Calculated properties

Task: estimate the r²SCAN + SOC + Boltzmann transport with a constant mean free path result for Lu7Pd2Te2 in Imm2 (r2SCAN structure, axes a < c < b) (remark: not checked against measurements).
Answer: relative resistivity change in a transverse magnetic field (orbital effect, averaged over three axes, B times mean free path of 100 T nm) 2.3 %, relative resistivity change in a transverse magnetic field (orbital effect, averaged over three axes, B times mean free path of 1000 T nm) 82 %, orbital Δρ∥/ρ0 averaged over three axes at Bℓ = 100 T·nm 1.2 % and orbital Δρ∥/ρ0 averaged over three axes at Bℓ = 1000 T·nm 35 %